ZnBr<sub>3</sub> (C2)
functional: PBEsol
remark: doubtful
unit-cell edge length c: 9.063 angstrom